First-principles data

Zn5InTe (P4/mmm) by r2SCAN+rVV10 → E_f 0.11 eV per atom
Cs2KInBr4 (P2/m, #10) by DFT (LDA) (remark: doubtful: it includes the strain energy of another functional's geometry) → E_f -1.67 eV per atom